Computed values

A random solid solution of CdSiAsP (space group I-42d, #122) was studied in r²SCAN, where its formation energy equals -0.24 eV atom⁻¹.

The (10-10) facet of BaPt (space group P6_3/mmc, #194) (terminated by Ba over 2 Pt) was studied in r²SCAN, where its surface formation energy equals 0.60 J/m^2.

A substitutional magnesium impurity at the lutetium site (Mg_Lu) in Na2LuMoO4(PO4) (space group Ibca, #73) (in the growth regime where the defect forms most readily) was studied in r2SCAN with HSE06 band edges (remark: further charges may be stable), where its defect formation energy at the valence band maximum (q = 0) equals 1.36 eV and its defect formation energy at the valence band maximum (q = -1) equals 3.40 eV.

The nitrogen–nitrogen complex (N_O–N_O) in wurtzite zinc monoxide (space group P6_3mc, #186) was studied in PBE0, where its association energy for N_O^+ + N_O^+ -> (N_O-N_O)^2+ (energy released on pairing) equals 3.72 eV, its association energy for N_O^- + N_O^0 -> (N_O-N_O)^- (energy released on pairing) equals 0.38 eV and its association energy for N_O^- + N_O^- -> (N_O-N_O)^2- (energy released on pairing) equals -0.47 eV.